With PET-OMat-S (machine-learned potential), we obtain for C40 VGe2 in P6422 a ΔE$_f$ of -0.2 eV atom⁻¹. With HSE06 hybrid DFT, we obtain for Rb$_2$LiIrH$_6$ in P$\bar{3}$m1 a ΔE$_f$ of -0.5 eV atom⁻¹. With HSE06 hybrid DFT, we obtain for CGe$_3$ in Pmmn (remark: doubtful: it includes the strain energy of another functional's geometry) a ΔE$_f$ of 0.4 eV atom⁻¹. With r²SCAN+SOC, we obtain for HgZn$_2$Te$_3$ in Cc (remark: doubtful: it includes the strain energy of another functional's geometry) a ΔE$_f$ of -0.4 eV atom⁻¹. Calculations on CoPtNi$_2$Al$_2$ in P4mm with HSE06 hybrid DFT (remark: doubtful: it includes the strain energy of another functional's geometry) yield a ΔE$_f$ of -0.5 eV atom⁻¹. With PET-OMat-S (machine-learned potential), we obtain for Mg2ZnSSe2 in Cmc21 a ΔE$_f$ of -1.1 eV atom⁻¹. With r²SCAN+D3(BJ)-ATM, we obtain for a nanosheet of HfP$_2$O$_6$F$_2$ in P$\bar{3}$m1 (1 monolayer) a ΔE$_f$ of -3.0 eV atom⁻¹. Calculations on ZrIr$_4$Sn$_6$ in I$\bar{4}$2m with DFT (PBEsol) yield a ΔE$_f$ of -0.3 eV atom⁻¹. With HSE06 hybrid DFT, we obtain for IrRuRh3Pt2 in Cm a ΔE$_f$ of 0.0 eV atom⁻¹. With HSE06 hybrid DFT, we obtain for Co5InRhNi in Pm (remark: doubtful: it includes the strain energy of another functional's geometry) a ΔE$_f$ of -0.1 eV atom⁻¹. Calculations on HfTa4Si3 in I4/mcm with DFT (PBEsol) yield a ΔE$_f$ of -0.6 eV atom⁻¹. Calculations on Zr$_2$Nb$_3$TaGe$_4$ in Pm with LAK (remark: doubtful: it includes the strain energy of another functional's geometry) yield a ΔE$_f$ of -0.6 eV atom⁻¹. With PET-OMat-S+D3(BJ) (machine-learned potential), we obtain for Al3Ga3N5P in P1 a ΔE$_f$ of -0.8 eV atom⁻¹. With MS-B86bl, we obtain for MnNiP in P4/nmm (remark: doubtful: it includes the strain energy of another functional's geometry) a ΔE$_f$ of -0.5 eV atom⁻¹. Calculations on BaAu$_3$In$_3$ in Pmmn with DFT (PBEsol) yield a ΔE$_f$ of -0.5 eV atom⁻¹. With TM, we obtain for Zr5GaCdIn in Ima2 (remark: doubtful: it includes the strain energy of another functional's geometry) a ΔE$_f$ of -0.3 eV atom⁻¹. Calculations on CaGa$_4$O$_7$ in C2/c with DFT-LDA (remark: doubtful: it includes the strain energy of another functional's geometry) yield a ΔE$_f$ of -2.4 eV atom⁻¹. With r2SCAN meta-GGA, we obtain for La2CoMnO6 in R-3 a ΔE$_f$ of -2.8 eV atom⁻¹. Calculations on Sr$_4$Zn$_4$Bi$_3$AsF$_4$ in I4mm with SevenNet-0 (machine-learned potential) yield a ΔE$_f$ of -1.7 eV atom⁻¹. With PET-OMat-S (machine-learned potential), we obtain for Pb$_2$Sn$_2$SeTe$_3$ in R3m a ΔE$_f$ of -0.4 eV atom⁻¹. Calculations on TiWRu$_6$Al$_4$ in Pmmm with PET-OMat-S (machine-learned potential) yield a ΔE$_f$ of -0.6 eV atom⁻¹. With r2SCAN meta-GGA, we obtain for AuCuGa$_2$O$_4$ in P$\bar{6}$m2 a ΔE$_f$ of -1.4 eV atom⁻¹. With MACE-MPA-0 (machine-learned potential), we obtain for Ca$_3$Sn$_2$O$_7$ in Cmc2$_1$ a ΔE$_f$ of -2.5 eV atom⁻¹. Calculations on MgHg4Te5 in R3m with SevenNet-l3i5 (machine-learned potential) yield a ΔE$_f$ of -0.3 eV atom⁻¹. With PET-MAD-S 1.6 (machine-learned potential), we obtain for Rb$_2$TeBr$_2$Cl$_2$I$_2$ in C2/m a ΔE$_f$ of -1.3 eV atom⁻¹. Calculations on RhNi$_3$ in Pmmn with r²SCAN+rVV10 (remark: doubtful: it includes the strain energy of another functional's geometry) yield a ΔE$_f$ of 0.0 eV atom⁻¹. With PET-OMat-S (machine-learned potential), we obtain for La2Ni2Ga in C2/c a ΔE$_f$ of -0.5 eV atom⁻¹. With DFT-LDA, we obtain for Ag$_2$GeTe$_3$ in Imm2 (remark: doubtful: it includes the strain energy of another functional's geometry) a ΔE$_f$ of 0.0 eV atom⁻¹. Calculations on Mg$_3$Ir$_2$CuIn$_3$ in P$\bar{6}$2m with TM (remark: doubtful: it includes the strain energy of another functional's geometry) yield a ΔE$_f$ of -0.2 eV atom⁻¹. Calculations on ZrTi$_2$Pd$_3$GeSi$_2$ in Cm with DFT (PBEsol) yield a ΔE$_f$ of -0.7 eV atom⁻¹. Calculations on a sheet of NbMo2S2Se4 in Cm (1 layer) with DFT-LDA (remark: doubtful: it includes the strain energy of another functional's geometry) yield a ΔE$_f$ of -0.8 eV atom⁻¹. With BLYP, we obtain for Hf$_2$Ga$_2$Al in Fdd2 (remark: doubtful: it includes the strain energy of another functional's geometry) a ΔE$_f$ of -0.4 eV atom⁻¹.